Computed values

monoclinic SO₃ in P2₁/c, No. 14, (001) in-plane biaxial strain of +0.75%
functional: SevenNet-l3i5+D3(BJ) (machine-learned potential)
strain energy: 0.184 meV per atom
mean in-plane stress (negative in compression): 0.282 GPa

cubic YAlF₆ in Fm3̄m, No. 225, (001) in-plane biaxial strain of -1.5%
functional: BLYP
strain energy: 5.766 meV per atom
mean in-plane stress (negative in compression): -3.901 GPa

stannite Cu₂CdGeSe₄, uniaxial strain ε = -0.8% along [100]
functional: GGA-PBEsol
strain energy: 0.176 meV per atom
applied uniaxial stress (σ > 0 for tension): -0.310 GPa

trigonal TeS₂ in P3̄m1, No. 164, (0001) in-plane biaxial strain of -3%
functional: r²SCAN+D3(BJ)
strain energy: 18.09 meV per atom
mean in-plane stress (negative in compression): -4.103 GPa

KInO2 in P63/mmc, +2% biaxial strain in the (11-20) plane, other dimensions held
functional: GGA-PBEsol
strain energy: 7.452 meV per atom
mean in-plane stress (negative in compression): 3.953 GPa

tetragonal LiBeAs in P4/nmm, No. 129, (100) plane strained biaxially by +3%, remaining dimensions unchanged
functional: PET-OMat-S (machine-learned potential)
strain energy: 11.16 meV per atom
mean in-plane stress (negative in compression): 3.663 GPa

rhombohedral In₂Sb₂S₃Se₃ in R3m, No. 160, (0001) in-plane biaxial strain of +1%
functional: rVV10
strain energy: 1.524 meV per atom
mean in-plane stress (negative in compression): 0.938 GPa

cubic Na₃TeF in Pm3̄m, No. 221, (001) in-plane biaxial strain of -1.6%
functional: WC
strain energy: 2.288 meV per atom
mean in-plane stress (negative in compression): -1.176 GPa

tetragonal Cs₂MgH₄ in I4/mmm, No. 139, uniaxial strain ε = -0.8% along [100]
functional: AM05
strain energy: 0.138 meV per atom
applied uniaxial stress (σ > 0 for tension): -0.279 GPa

FeB-type HfSi in Pnma, +1% biaxial strain in the (100) plane
functional: MACE-MPA-0 (machine-learned potential)
strain energy: 3.125 meV per atom
mean in-plane stress (negative in compression): 2.876 GPa

monoclinic Cs₂OsO₂F₄ in C2/m, No. 12, uniaxial strain ε = -1.2% along [001]
functional: r²SCAN
strain energy: 0.200 meV per atom
applied uniaxial stress (σ > 0 for tension): -0.290 GPa

monoclinic Cd₂Si₂PSbAs₂ in C2, No. 5, uniaxial strain ε = +1% along [010]
functional: LDA
strain energy: 0.474 meV per atom
applied uniaxial stress (σ > 0 for tension): 0.658 GPa

MgZnIn4O8 in F-43m, -2.25% uniaxial strain along [111]
functional: r²SCAN
strain energy: 3.951 meV per atom
applied uniaxial stress (σ > 0 for tension): -4.351 GPa

orthorhombic CdP₂, -1.5% [010] uniaxial strain, lateral dimensions fixed
functional: PBEsol+D3
strain energy: 1.600 meV per atom
applied uniaxial stress (σ > 0 for tension): -1.569 GPa

rhombohedral In₅N₂PAs₂ in R3m, No. 160, (0001) in-plane biaxial strain of +0.8%
functional: PET-OMAD-S (machine-learned potential)
strain energy: 1.147 meV per atom
mean in-plane stress (negative in compression): 1.025 GPa

In4N2PSb in P3m1, -3% biaxial strain in the (0001) plane, other dimensions held
functional: HSEsol
remark: doubtful
strain energy: 23.40 meV per atom

trigonal In₄Al₂P₃Sb₃ in P3m1, No. 156, +1.6% [112̄0] uniaxial strain, lateral dimensions fixed
functional: MACE-MPA-0 (machine-learned potential)
strain energy: 2.050 meV per atom
applied uniaxial stress (σ > 0 for tension): 1.394 GPa

hexagonal ScInSe₂ in P6₃/mmc, No. 194, (0001) plane strained biaxially by +2%, remaining dimensions unchanged
functional: GGA-PBEsol
strain energy: 5.980 meV per atom
mean in-plane stress (negative in compression): 1.918 GPa

triclinic AlIn₃P₂AsSb in P1, No. 1, uniaxial strain ε = -1% along [010]
functional: r²SCAN
strain energy: 0.493 meV per atom
applied uniaxial stress (σ > 0 for tension): -0.579 GPa

lithium niobite (LiNbO₂), -3% [112̄0] uniaxial strain, lateral dimensions fixed
functional: GGA-PBEsol
strain energy: 12.56 meV per atom
applied uniaxial stress (σ > 0 for tension): -14.72 GPa

hexagonal ZrCuSn in P6₃mc, No. 186, (0001) in-plane biaxial strain of +1.5%
functional: GGA-PBEsol
strain energy: 5.687 meV per atom
mean in-plane stress (negative in compression): 3.409 GPa

monoclinic InGaSTe₂ in Cc, No. 9, (001) in-plane biaxial strain of -1%
functional: LDA
strain energy: 1.363 meV per atom
mean in-plane stress (negative in compression): -0.785 GPa

orthorhombic Al₃P₂As in Imm2, No. 44, (001) in-plane biaxial strain of -0.8%
functional: LDA
strain energy: 1.094 meV per atom
mean in-plane stress (negative in compression): -1.008 GPa

monoclinic Al₂S₂IBr in Cm, No. 8, shear strain of +1.2% between the [010] and [100] directions
functional: r²SCAN+D3(BJ)
strain energy: 0.114 meV per atom
σ_shear: 0.109 GPa

tetragonal LaOsSi₃ in I4mm, No. 107, (001) in-plane biaxial strain of -3%
functional: PET-OMat-S (machine-learned potential)
strain energy: 22.73 meV per atom
mean in-plane stress (negative in compression): -6.845 GPa

Al2ZrO5 in Cmcm, -0.5% biaxial strain in the (001) plane
functional: rigid-ion Morse (force field)
strain energy: 0.608 meV per atom
mean in-plane stress (negative in compression): -1.745 GPa

Cu2ZnGeTe3S in Cm, +3.6% uniaxial strain along [010], other dimensions held
functional: GGA-PBEsol
strain energy: 9.838 meV per atom
applied uniaxial stress (σ > 0 for tension): 3.518 GPa

rhombohedral HgHfCl₆ in R3̄, No. 148, +4.5% [0001] uniaxial strain, lateral dimensions fixed
functional: r²SCAN+D3(BJ)-ATM
strain energy: 8.050 meV per atom
applied uniaxial stress (σ > 0 for tension): 2.173 GPa

trigonal GaAl₂PAs₂ in P3m1, No. 156, (0001) plane strained biaxially by +2.4%, remaining dimensions unchanged
functional: GGA-PBEsol
strain energy: 13.80 meV per atom
mean in-plane stress (negative in compression): 4.092 GPa

monoclinic InMoO₄F in C2/m, No. 12, uniaxial strain ε = -3% along [001]
functional: r²SCAN+rVV10
remark: doubtful: it relaxed to a cell whose proportions differ from the given one's by over 8%
strain energy: 0.508 meV per atom
applied uniaxial stress (σ > 0 for tension): -0.377 GPa

rhombohedral MgHgZn₂S₄ in R3m, No. 160, (0001) in-plane biaxial strain of +2.4%
functional: LDA
strain energy: 9.043 meV per atom
mean in-plane stress (negative in compression): 2.779 GPa

monoclinic AlBiO₃ in C2/m, No. 12, (001) in-plane biaxial strain of +2%
functional: LDA
strain energy: 4.902 meV per atom
mean in-plane stress (negative in compression): 3.342 GPa